Task: estimate the r2SCAN + T-matrix and Boltzmann transport result for Ta on In's site in ZnInGaO4 [R3m] (ordered model, charge +2, no free-carrier scattering, 1e20 defects/cm³) (remark: this method missed its lab check on dopants that give free carriers; the defect's scattering is probably a little low; the real, disordered material conducts heat much less well).
Answer: mean phonon relaxation rate due to defect scattering at 2 THz 39 ns⁻¹

Task: estimate the r2SCAN-D4//ωB97X-D3(BJ) result for gaseous MoO2(NH2)(iPr-amd) (name: amido(N,N'-diisopropylacetamidinato)dioxomolybdenum) (remark: not checked against measurements).
Answer: ionisation energy (vertical) 7.65 eV, adiabatic ionization energy (AIE) 7.41 eV, vertical electron affinity 0.13 eV, adiabatic electron affinity Eea 0.88 eV and vertical electron detachment energy of the anion 1.69 eV

Task: estimate the r2SCAN ΔSCF on r2SCAN+rVV10 geometries result for a C atom (bonded to 3 H and C) of intact adsorbed BuPO3H2 on amorphous SiO2 with 4.1 F per nm² (coverage 0.69 per nm²) (remark: its lab check passed, but had no case like this; one small patch, and a learned potential made the glass; the surface is metastable, as it has a lower form).
Answer: C 1s BE (vs. E_vac of the adsorbate-free surface, one-point calibration to experiment) 290.62 eV

Task: estimate the optB88-vdW//rev-vdW-DF2 result for the reaction N2H4* → NH2NH* + H* on Rh(211) precovered with 1.7 (Cp) per nm² (1.78 nm² cell) (remark: the same calculation in rev-vdW-DF2 missed its lab check on clean surfaces' barriers; the search may have missed a lower arrangement of the layer; any barrier to entering the layer is left out).
Answer: transition-state level on the energy profile, with the gas-phase reactant as zero -0.76 eV

Q: What does RPBE//rev-vdW-DF2 give for the reaction Ni(dmap)2* → Ni(dmap)* + dmap* on Ni/Si-terminated NiSi(111) precovered with 2.6 H per nm² (1.54 nm² cell, dmap: 1-dimethylamino-2-propoxide) (remark: the clean surface was searched harder than the layer)?
A: The ETS(covered) − ETS(clean), both relative to the gas phase is 0.83 eV.

Q: What does HSE06 on r2SCAN geometries give for an O vacancy holding one H (charge 0; as H on metal; the missing O was bonded to 4 In; nearest metals In at 1.8 Å, In at 2.4 Å, In at 2.7 Å, In at 2.7 Å and Zn at 3.4 Å) in amorphous In-Zn-O with In:Zn = 5:1 (remark: not checked against measurements; a learned potential made the glass; it may ionize in a larger cell; this form is never the stable one in HSE06)?
A: The overall ESR hyperfine broadening from In, Ga and H nuclei (standard deviation σ) is 371.1 mT, the rms width of the whole ESR spectrum from In, Ga and H hyperfine coupling with the dominant nucleus omitted is 14.3 mT and the spin-density participation ratio normalised to a cell of about 170 atoms is 0.037.

Q: What does r2SCAN+rVV10 with HSE06 band edges give for Ta(i) in 2H-molybdenum(IV) telluride (remark: a lower state may be missing; not converged with the cell's size)?
A: The E_ZPL (electron capture, initial charge +1) is 0.77 eV, the reorganisation energy λ for electron capture by a centre of charge +1 is 0.08 eV and the emission bandwidth at room temperature for electron capture by a center of charge +1 is 0.15 eV.

Task: estimate the PBEsol on rescaled r2SCAN geometries result for interstitial P in TiSi2 [Fddd] (most stable site, P taken from PH3 with release of H2) (remark: not checked against measurements; the lowest interstitial has a host atom off its site, which may take a high barrier to reach; in the undisturbed crystal it would dissolve less, bind to vacancies more strongly and perhaps move faster).
Answer: dissolution energy neglecting zero-point vibrations 1.97 eV and energy of dissolution (r2SCAN ZPVE included) 1.79 eV

Q: What does HSE06 on r2SCAN+rVV10 geometries give for La/P co-doped tetragonal Hf0.5Zr0.5O2 (P42/nmc) with 3.12% La and 3.12% P on the cation sites (0 GPa, Hf15Zr15LaPO64 quasirandom supercell, single configuration) (remark: not checked against measurements)?
A: The theoretical band gap Eg (counting any defect levels) is 5.85 eV.

Q: What does optB86b-vdW on r2SCAN geometries give for vacancy-assisted zirconium migration in OsAl intermetallic [Pm-3m, #221] (Al sublattice, paired with V_Al, rich limits at the elemental references or the onset of spontaneous vacancy formation, other compounds not considered) (remark: the same calculation in r2SCAN missed its lab check; an upper bound; diffusion in real samples may be far faster)?
A: The Os-rich activation energy for diffusion via equilibrium vacancies is 5.86 eV and the Al-rich activation energy for diffusion via equilibrium vacancies is 6.60 eV.

Task: estimate the r2SCAN+rVV10 result for antipolar orthorhombic (Pbca) HfO2 with Al on 12.5% of the cation sites and compensating vacancies on 3.12% of the O sites (clamped to the polar phase's (111) plane at +2% biaxial strain, in its own lowest orientation, one quasi-random Hf28Al4O62 cell).
Answer: crystal volume per cation-sublattice site 33.07 Å3 and in-plane film stress, averaged over the two in-plane directions (tensile > 0) 6.0 GPa

Q: What does HSE06 ΔSCF on r2SCAN+rVV10 geometries give for a Cl atom (bonded to Hf, and to Ta of the surface) of intact adsorbed HfCl4 on non-crystalline Ta2O5 carrying 4.7 OH per nm² of surface (0.79 nm⁻² coverage) (remark: its lab check passed, but had no case like this; one small patch, and a learned potential made the glass; the surface is metastable, as it has a lower form)?
A: The Cl 2p3/2 BE (vs. E_vac of the adsorbate-free surface, one-point calibration to experiment) is 203.37 eV.